DFT-PBEsol predicts that a neutral nickel-on-gold antisite defect in trigonal Ni7Au2 (P-31m, trigonal) (supercell of 27 atoms, under gold-rich conditions) has a ΔEf of -0.62 eV.
SevenNet-l3i5+D3(BJ) (machine-learned potential) predicts that neutral interstitial phosphorus in monoclinic AlPS4 (C2/m, monoclinic) (vs. pure elements, 48 atoms/cell) has a ΔEf of 1.79 eV.
DFT-PBEsol gives a neutral Al vacancy (11-fold site) in NbCoAl5 (P4/mmm) (28-atom cell, from the pure elements) (remark: doubtful) a ΔEf of 1.70 eV.
DFT-PBEsol gives a neutral titanium-site vacancy in tetragonal Ti2VAu (P4_2/mmc, tetragonal) (vs. pure elements, 32 atoms/cell) a ΔEf of 2.64 eV.
SevenNet-l3i5 (machine-learned potential) gives a neutral Sn interstitial in Ba2Mg4Sn3Sb (P-4m2) (40-atom cell, from the pure elements) a ΔEf of 1.50 eV.
DFT-HSE06 gives a neutral In vacancy (site 1 of 8) in In8N3Sb5 (Cm) (48-atom cell, from the pure elements) (remark: doubtful: it includes the strain energy of another functional's geometry) a ΔEf of 1.00 eV.
DFT (LDA) gives a neutral zirconium-on-palladium antisite defect (site 3 of 4) in tetragonal MgZr2Pd9 (P4/mmm, tetragonal) (vs. pure elements, 24 atoms/cell) (remark: doubtful: it includes the strain energy of another functional's geometry) a ΔEf of 1.25 eV.
DFT (LDA) predicts that a neutral niobium-site vacancy (site 2 of 2) in alpha-NbO2 (supercell of 48 atoms, under oxygen-rich conditions) (remark: doubtful: it includes the strain energy of another functional's geometry) has a ΔEf of -4.84 eV.
DFT-r2SCAN predicts that a neutral gallium-on-antimony antisite defect (site 4 of 5) in trigonal In4Ga2AsSb5 (P3m1, trigonal) (vs. pure elements, 36 atoms/cell) (remark: doubtful) has a ΔEf of 1.25 eV.
mBEEF gives a neutral O interstitial in Sc3In3Al2N8 (P3m1) (32-atom cell, from the pure elements) (remark: doubtful: it includes the strain energy of another functional's geometry) a ΔEf of 0.34 eV.
DFT-HSE06 gives a neutral Tc vacancy in Cs2TcBr4I2 (I4/mmm) (36-atom cell, from the pure elements) (remark: doubtful: it includes the strain energy of another functional's geometry) a ΔEf of 2.17 eV.
DFT-HSE06 predicts that a neutral sodium-site vacancy (site 1 of 2) in rhombohedral Na2TlSbI6 (R3, rhombohedral) (vs. pure elements, 30 atoms/cell) (remark: doubtful: it includes the strain energy of another functional's geometry) has a ΔEf of 3.45 eV.
DFT-PBEsol predicts that a neutral aluminum-on-scandium antisite defect (site 3 of 3) in monoclinic Sc3InAl2N6 (Cm, monoclinic) (vs. pure elements, 36 atoms/cell) has a ΔEf of 1.87 eV.
HSE06+D3(BJ) predicts that the neutral oxygen interstitial in rhombohedral In2Ga2S3Se (R3m, rhombohedral) (vs. pure elements, 32 atoms/cell) (remark: doubtful: it includes the strain energy of another functional's geometry) has a ΔEf of 0.00 eV.
MACE-MPA-0 (machine-learned potential) predicts that a neutral magnesium-site vacancy (4-fold site) in orthorhombic Mg5Zn2In (Fmmm, orthorhombic) (vs. pure elements, 32 atoms/cell) has a ΔEf of 1.00 eV.
DFT-HSE06 gives a neutral Ga vacancy in Sc2InGaN4 (R3m) (32-atom cell, from the pure elements) (remark: doubtful: it includes the strain energy of another functional's geometry) a ΔEf of 6.44 eV.